DFT results

## SnSSe, nanosheet
r²SCAN results
theoretical bandgap: 0.4 eV

## InBAlAs3 [Cm]
HSE06@PBE results
theoretical bandgap: 1.0 eV

## Gd2AsO2 [I4/mmm, #139]
LAK results
theoretical bandgap: 0.0 eV

## ordered Hf0.75Zr0.25O2 [Amm2, #38]
PBEsol0 results
theoretical bandgap: 6.8 eV

## AgO4I [I-42m, #121], +1% (001) biaxial strain
HSE results
theoretical bandgap: 1.7 eV
experimental value: unstrained AgO4I (I41/a): band gap = 1.69 eV (direct)

## Pt2CoNi2Al5 [C2/m, #12], +0.8% uniaxial strain parallel to [010]
GGA-PBEsol results
theoretical bandgap: 0.0 eV

## AgTaO3 [R-3c]
optB88-vdW results
theoretical bandgap: 1.9 eV

## titanium mononitride (TiN), +1.5% [111] uniaxial strain, lateral dimensions fixed
rev-vdW-DF2 results
theoretical bandgap: 0.0 eV
experimental value: unstrained TiN (rock-salt (B1), Fm-3m): band gap = 0 eV (a metal, no gap)

## YLuTa2O8 [C2, #5], +1% uniaxial strain parallel to [010]
GGA-PBEsol results
theoretical bandgap: 3.9 eV

## Ba2H3NO6 [P-62m], +3.6% biaxial strain in the (0001) plane, other dimensions held
HSE06@PBE results
theoretical bandgap: 4.9 eV

## Nb5Ti3N8 [P2/m, #10], -3% [010] uniaxial strain, lateral dimensions fixed
GGA-PBEsol results
theoretical bandgap: 0.0 eV

## Ca2BiTaO6 [I4/m, #87], cell parameters taken from Sr2BiTaO6
HSE06@PBE results
theoretical bandgap: 3.8 eV